Q: What does r²SCAN+rVV10 give for H14SiC4N2F6 (P-1)?
A: The volumetric mass density is 1.82 g/cc, the decomposition energy (negative if stable) is 47 meV atom⁻¹ and the cohesion energy is 4.21 eV atom⁻¹.

Task: estimate the r²SCAN result for In2MgCu2S5 (C222_1).
Answer: volumetric mass density 4.18 g/cc, decomposition energy (negative if stable) 12 meV atom⁻¹ and cohesion energy 3.74 eV atom⁻¹

Q: What does r²SCAN give for Sc4As3S (Cmmm)?
A: The volumetric mass density is 4.57 g/cc, the decomposition energy (negative if stable) is 3 meV atom⁻¹, the cohesion energy is 5.20 eV atom⁻¹ and the density of states at the Fermi level is 0.23 per eV per atom.